{"formula": "Sn3S2Se4", "case": "nanosheet, +0.8% biaxial strain in its plane", "xc": "PBEsol+SOC", "remark": "doubtful", "electron affinity χ [eV]": 5.2}